First-principles data

| compound | system | method | remark | gallium-71 quadrupolar coupling C_Q [MHz] |
|---|---|---|---|---|
| InGaZnO4 (amorphous, quench rate = 3 K/ps) | Ga atom (bonded to 5 O; 3.57 Å from the defect) at an O vacancy (charge 0; the missing O was bonded to 1 Ga and 3 Zn; nearest metals Ga at 1.6 Å, Zn at 1.8 Å, Zn at 1.8 Å, Zn at 3.1 Å and Ga at 3.4 Å) | HSE06 on r2SCAN geometries | such values missed their lab check; a learned potential made the glass | -10.3 |